Calculated properties

Within r2SCAN-D4/SMD//B3LYP-D4, the aqueous cleavage of the Si-O bond of Si(OSiH3)2(CH3)-OSiH3 (a cluster model of a low-k organosilicate) by acetic acid (reactants plus 3 explicit H2O, etchant conc. 1 M, direct non-adduct route) (remark: this method missed its lab check; the change with temperature is unreliable) is found to have a log₁₀(k_TST/s⁻¹) per bond (80 °C, [etchant] = 1 M) of -1.6. A surface Co atom (bonded to 9 Co, and to Cl of the adsorbate; 0.1 Å above the adsorbate-free surface's top heavy atom; one of 7 alike) beside reacted Si2Cl6 (split into Cl3Si2 (on Co) and 3 × Cl (on Co)) on bare Co(0001) slab (adsorbed at a surface density of 1.19 × 10¹⁴ per cm²) was studied in r2SCAN ΔSCF on r2SCAN+rVV10 geometries (remark: its lab check passed, but had no case like this; its calibration, in a metal, may not carry over; other products may be lower; about the mean of a spin-split line), where its cobalt 2p3/2 electron binding energy below the Fermi level after calibration against a single experimental peak equals 778.21 eV. Zn occupying one In site near the interface between (001)-oriented bixbyite In2O3 and an amorphous Al2O3 overlayer (at a depth of 3.9 Å from interface 1 in bixbyite In2O3) was studied in r2SCAN (remark: one site in one model; shallow levels aren't counted), where its lowest-energy charge state when the Fermi level lies at the valence band edge of bixbyite In2O3 equals 1 e and its most stable charge state for EF at the bixbyite In2O3 CBM equals -1 e. antipolar orthorhombic (Pbca) Hf0.5Zr0.5O2 with Ga on 6.25% of the cation sites and compensating vacancies on 1.56% of the O sites (clamped to the polar phase's (001) plane at 0% biaxial strain, in its own lowest orientation, one quasi-random Hf15Zr15Ga2O63 cell) was studied in HSE06 on r2SCAN+rVV10 geometries (remark: not checked against measurements), where its energy of the highest filled state with respect to the polar Pca2_1 film's, with the anions as the alignment reference equals 0.00 eV and its conduction band minimum relative to that of the polar Pca21 film (aligned at the anions) equals 0.08 eV. Within r2SCAN, an O atom (bonded to 2 In and 1 Zn at 2.06 to 2.11 Å) in amorphous InGaZnO4 quenched at 3 K/ps (quenched sample no. 1, free of defects) (remark: such values missed their lab check; a learned potential made the glass) is found to have a C_Q(¹⁷O) of 5.76 MHz and an asymmetry parameter η of the electric field gradient tensor of 0.60. thermal ALD of RuAl on Al-terminated RuAl(100) from RuCp2, then Al(CH3CH(CH2)CH3)3 (doses: 10 Pa for 2 s then 100 Pa for 10 s, with 5 s purges) was studied in a mean-field microkinetic model on r2SCAN+rVV10//rev-vdW-DF2 (worse than guessing on published processes) (remark: this model missed its lab check; the model has no sink for the precursor's carbon, so any that stays limits growth; the cycles deposit an excess of the co-reactant's metal; the co-reactant alone keeps depositing its own metal), where its net number of Al atoms deposited per unit area per cycle at 400 °C equals 2.4e+06 atoms/nm² and its net number of Ru atoms deposited per unit area per cycle at 400 °C equals 0.12 atoms/nm². Within r2SCAN+rVV10, 6-atom Al cluster on the Ru(0001) surface (lowest-energy 3D or upright configuration) is found to have a minimum Al–Al distance within the cluster of 2.44 angstrom, a shortest bond length to surface Ru of 2.45 angstrom, a net spin magnetisation of the cluster by Hirshfeld partitioning of 0.0 Bohr magnetons and an adhesion energy relative to the free cluster frozen in its supported geometry (positive = bound) of 13.94 eV. Within r2SCAN+rVV10//rev-vdW-DF2, the reaction CHOH* → CH* + OH* on Al-terminated Al3Ti(110) (remark: the same calculation in rev-vdW-DF2 missed its lab check) is found to have an activation energy from the adsorbed reactant of 0.03 eV. Within B2GP-PLYP-D3(BJ)//ωB97X-D3(BJ), CBrI → CI + Br (gas phase) (remark: not checked against measurements) is found to have a bond dissociation energy D_0 of 2.68 eV. A C atom (in C2H6Ga; bonded to 3 H and Ga; one of 2 alike) of the adsorbed product of the step O-H* + GaMe3 → O-GaMe2* + CH4 on hydroxylated β-Ga2O3(010), with 5.8 terminal OH and 5.8 bridging OH per nm² (coverage 0.73 per nm²) was studied in r2SCAN ΔSCF on r2SCAN+rVV10 geometries (remark: not checked against measurements; the product may have lower forms), where its chemical shift ΔEb of the C 1s core level relative to C with 3 H and one Ga as bonded neighbours in an isolated Ga(CH3)3 molecule equals -1.09 eV, its initial-state part of the C 1s shift (relative to C bonded to 3 H and Ga in gaseous GaMe3) equals 0.12 eV and its final-state (screening) part of the C 1s shift (relative to C bonded to 3 H and Ga in gaseous GaMe3) equals -1.21 eV. the gas-phase dissociative ionization e⁻ + MoO2MeCl → Mo(O)MeCl⁺ + O + 2 e⁻ was studied in CCSD(T)//ωB97X-D3(BJ) (remark: not checked against measurements; some of this molecule's thresholds have a large triples correction), where its 0 K thermochemical threshold energy equals 14.92 eV. Ge–Si bond cleavage in GeH(SiH3)(OH)-SiH3 (a cluster model of SiGe) by F⁻ in aqueous solution (reactants plus 3 explicit H2O, etchant conc. 1 M, direct non-adduct route) was studied in LC-ωPBE-D3(BJ)/SMD//B3LYP-D4 (remark: this method missed its lab check; no saddle was found, so a constrained structure stands in for it), where its free energy of activation for step 1 (Ge-Si bond rupture with Ge-F bond formation) relative to the separate reactants at 25 °C equals 155.9 kJ mol⁻¹. gaseous POI2 (name: diiodooxophosphorus) was studied in ωB97M-V without VV10//ωB97X-D3(BJ) (remark: not checked against measurements), where its α_iso (static, electronic) equals 15.5 Å^3. the reaction SiClOC(CH3)(CHC(CH3)(O))* → acac* + SiCl* on Sc/Si-terminated ScSi(010) (axes c < a < b) (acac: acetylacetonate) was studied in r2SCAN+rVV10//rev-vdW-DF2 (remark: the same calculation in rev-vdW-DF2 missed its lab check; the program warned about an electronic state; the path may rise further; only an estimate, as no saddle converged; further bonds break past the saddle), where its activation energy from the adsorbed reactant equals 0.00 eV. a free pair of neutral ruthenium and iodine atoms (lowest electronic state found, unrestricted calculation) was studied in scalar-relativistic r2SCAN, where its number of unpaired electrons (nα − nβ) at r = 0.9 Å equals 1, its number of unpaired electrons (nα − nβ) at r = 1 Å equals 1, its number of unpaired electrons (nα − nβ) at r = 1.1 Å equals 1, its number of unpaired electrons (nα − nβ) at r = 1.2 Å equals 1, its number of unpaired electrons (nα − nβ) at r = 1.3 Å equals 3 and its number of unpaired electrons (nα − nβ) at r = 1.4 Å equals 1. An N atom (in a molecule with no bond to the surface; bonded to 3 C; accepting an H bond from O) of intact adsorbed NEt3 on (101)-oriented α-cristobalite SiO2 with a single-silanol surface concentration of 4.9 × 10¹⁴ cm⁻² (adsorbed at a surface density of 0.61 × 10¹⁴ per cm²) was studied in r2SCAN on r2SCAN+rVV10 geometries, where its initial-state Bader charge of N (no core hole) equals -1.10 e, its N Bader charge (core-hole state, incl. hole charge) equals -1.13 e and its Bader electron gain ΔN of the adsorbate in response to core ionization (overestimates the transferred charge) equals 0.12. the gas-phase addition WOCl4 + NH3 → W(NH2)(OH)Cl4 was studied in r2SCAN-D4//ωB97X-D3(BJ) (remark: not checked against measurements), where its 298 K reaction enthalpy equals 24.7 kJ mol⁻¹. nitrogen incorporated in place of oxygen in an amorphous oxide of In, Ga and Zn in the atomic ratio 1:1:4 (in place of an O atom that was bonded to Ga at 1.85 and 1.85 Å and Zn at 1.92 Å, Fermi level at the bottom of the conduction band, with 1/2 N2 and 1/2 O2 as references) was studied in HSE06 (remark: a learned potential made the glass; not checked against measurements, and a related check on crystals missed; a single hole may be bound too weakly; one site in one model), where its defect formation energy, q = 0 equals 4.49 eV. Within ωB97M-V//ωB97X-D3(BJ), the gas-phase reaction SiHI⁻ → SiI + H⁻ (remark: not checked against measurements) is found to have a fragmentation energy at 0 K of 3.73 eV. B_O in wurtzite beryllium oxide (No. 186) was studied in r2SCAN (remark: the spin is unsure; this charge state isn't settled), where its μ_B in the PAW sphere at defect charge state q = +2 equals 0.39 Bohr magnetons, its μ_B in the PAW sphere at defect charge state q = 0 equals 1.09 Bohr magnetons and its μ_B in the PAW sphere at defect charge state q = -1 equals 0.69 Bohr magnetons. wz-GaN:Zn,Sn with 8.33% Zn and 8.33% Sn as percentages of all cation sites (cell and ions relaxed to zero stress, single Ga40Zn4Sn4N48 SQS cell) was studied in LDA (remark: not checked against measurements), where its lattice parameter a equals 3.185 angstrom and its c equals 5.184 angstrom. Within r2SCAN-D4//ωB97X-D3(BJ), the gas-phase dissociative ionization e⁻ + W(OMe) → W + OCH3⁺ (rearranged) + 2 e⁻ (remark: not checked against measurements; includes a large, rough spin-orbit shift; a ground state's spin is unsure) is found to have a 0 K thermochemical threshold energy of 10.93 eV. Within ωB97M-V//PBE0-D3(BJ), the gas-phase reaction HfH(NMe2)3 → HfH(NMe2)2 + NMe2 (remark: not checked against measurements) is found to have a reaction enthalpy for bond cleavage at 298 K of 413.6 kJ mol⁻¹, a reaction Gibbs free energy at 298 K and 1 bar of 355 kJ mol⁻¹, a reaction Gibbs free energy at 500 K and 1 bar of 314 kJ mol⁻¹ and a reaction Gibbs free energy at 700 K and 1 bar of 274 kJ mol⁻¹. the Σ21 (541)[-111] symmetric tilt grain boundary in CsCl-type NiAl was studied in PBEsol (remark: not checked against measurements), where its work of separation equals 2.80 J/m^2.